Computed values

CuSnF5 (C2/c, no. 15) by r²SCAN → average atomic basin volume of copper from Bader analysis 13.3 Å3, average atomic basin volume of tin from Bader analysis 9.9 Å3, average atomic basin volume of fluorine from Bader analysis 16.0 Å3
YAg3Al2 (Cmmm, no. 65) by r²SCAN → CIE 1976 lightness 73, a* 4, CIELAB b* (+ yellow, − blue) -3, colour coordinate C* (CIELAB) 5